First-principles data

Mn2 O1 Se1 (P4̄m2, #115) was studied in r2SCAN+rVV10, where its magnetic moment per atom equals 0.00 μ_B/atom.
lithium osmate (Im3̄, #204) was studied in r2SCAN, where its magnetic moment per atom equals 0.00 μ_B/atom.
Within r2SCAN, NaHfI5 (Pnna) is found to have a magnetic moment per atom of 0.00 μ_B/atom.
TiMoAs4 (Cm) was studied in PBE, where its magnetic moment per atom equals 0.00 μ_B/atom.